Within transition-state theory on RPBE//r²SCAN+rVV10, the etch step (*Ge)SiH(OH)2 + HCl(g) → *GeH + SiHCl(OH)2(g) (HCl breaking the last Si-Ge back bond) on Ge(111) surface with each topmost Ge atom bonded to one H atom (lateral cell size: 1.25 nm²) (remark: r2SCAN+rVV10 missed its lab check on barriers) is found to have a log10 of the rate of crossing the barrier in s⁻¹ (from the gas at 1 Torr, per free site, 25 °C) of -20.2, a log10 of the rate of crossing the barrier in s⁻¹ (from the gas at 1 Torr, per free site, 250 °C) of -10.7 and a log10 of the rate of crossing the barrier in s⁻¹ (from the gas at 1 Torr, per free site, 600 °C) of -5.5. The reaction O-GaEt2* + O3 → O-GaEt(CH2CH2-OOOH)* (oxidant's insertion; following O-H* + GaEt3 → O-GaEt2* + C2H6; the grafted Ga is bonded to one O and one OH of the surface) on α-cristobalite SiO2(101) with 4.9 single silanols per nm² (1.63 nm² cell) was studied in transition-state theory on ωB97M-V//r²SCAN+rVV10 (remark: not checked against measurements; a higher saddle may lie on the way; a lower path may exist; one determinant describes ozone poorly), where its log10 of the rate of crossing the barrier in s⁻¹ (from the gas at 1 Torr, per free site, 100 °C) equals -2.7, its log10 of the rate of crossing the barrier in s⁻¹ (from the gas at 1 Torr, per free site, 200 °C) equals -1.8, its log10 of the rate of crossing the barrier in s⁻¹ (from the gas at 1 Torr, per free site, 300 °C) equals -1.1 and its log10 of the rate of crossing the barrier in s⁻¹ (from the gas at 1 Torr, per free site, 400 °C) equals -0.6.